## monoclinic Cd2Ge2As3P (space group C2)
GW (G0W0@r2SCAN) results
calculated direct band gap: 0.77 eV
quasi-particle pole strength at the valence band top: 0.74
Z_CBM: 0.76
calculated Eg (with SOC): 0.74 eV
calculated smallest same-k valence-to-conduction gap with SOC: 0.74 eV

## orthorhombic rubidium yttrium mercury telluride (RbYHgTe3) (space group Cmcm)
HSE results
calculated direct band gap: 1.67 eV
calculated Eg (with SOC): 1.42 eV
calculated smallest same-k valence-to-conduction gap with SOC: 1.42 eV

## Ag4GeO4 (space group P-1)
r²SCAN results
calculated direct band gap: 0.24 eV

## CaPd3F9 (space group Cc)
HSE results
calculated direct band gap: 2.22 eV

## ZrBr2Cl2 (space group P2/c)
HSE results
calculated direct band gap: 4.21 eV
calculated Eg (with SOC): 4.00 eV

## monoclinic lanthanum yttrium scandium selenide (La2YScSe6) (space group P2_1/c)
HSE results
calculated direct band gap: 2.49 eV
calculated Eg (with SOC): 2.40 eV

## cubic Cs4HF3 (space group Pm-3m)
HSE results
calculated direct band gap: 3.92 eV
calculated Eg (with SOC): 3.84 eV

## orthorhombic Ba2Pb2YCu3O8 (space group P222_1)
HSE results
calculated direct band gap: 2.06 eV
calculated Eg (with SOC): 1.97 eV

## MgNiSnO(PO4)2 (space group Pnma)
HSE results
calculated direct band gap: 4.62 eV
calculated Eg (with SOC): 4.62 eV

## monoclinic Fe5O2F8 (space group P2_1)
r2SCAN+U results
calculated direct band gap: 0.81 eV

## triclinic MgFe4(PO4)4 (space group P1)
HSE results
calculated direct band gap: 1.97 eV

## monoclinic francium cerium fluoride (Fr3CeF6) (space group C2/m)
HSE results
calculated direct band gap: 3.02 eV

## trigonal cesium potassium plutonium fluoride (Cs3K2PuF9) (space group P-3m1)
HSE results
calculated direct band gap: 3.98 eV

## Cu2P3O10 (space group P21/m)
HSE results
calculated direct band gap: 0.19 eV

## SrZnPuO5 (space group C2/c)
HSE results
calculated direct band gap: 2.50 eV

## monoclinic C10H12CuN6S2 (space group P2_1/c)
HSE results
calculated direct band gap: 3.41 eV